DFT results

| formula | space group | theory | B_0 [GPa] |
|---|---|---|---|
| ordered FrBr0.4I0.6 | No. 12 | PET-MAD-S 1.6+D3(BJ) (machine-learned potential) | 10 |